When CsClF₂ (No. 123) is calculated with r²SCAN, the energy of formation is -1.81 eV/atom.